{"compound": "orthorhombic chromium arsenide", "system": "(010) facet, thickness t = 3.6 Å", "method": "PET-OMat-S (machine-learned potential)", "specific surface energy [J/m2]": 0.74}